First-principles data

Crystal	Space group	Theory	Result
MoMg₃B₈	No. 191	r2SCAN	formation energy -0.26 eV per atom
Hf₅Lu₂N₈	No. 139	r2SCAN	formation energy -1.89 eV per atom
beta-TiAl₂O₅	No. 63	TASK	calculated smallest vertical gap minus fundamental gap at the TASK level 0.23 eV
Pb₂Pd₃Sb	No. 194	r2SCAN	formation energy -0.33 eV per atom